Calculated properties

Q: What does HSE06 hybrid DFT give for K₂HfHF₅ (space group Amm2) (remark: doubtful)?
A: The orientationally averaged effective hole mass (harmonic average) is 6.956 m_0.